Computed values

RPBE//r²SCAN+rVV10 predicts that the removal of one surface atom as SiCl4(g) on Si(111) with one H on every top Si atom after H→Cl exchange of 7.8 per nm² (1.15 nm² cell) (remark: not checked against measurements; an upper bound; its electronic state is in doubt) has a removal energy (at the easiest site found, with any ligands taken from the surface) of 4.55 eV.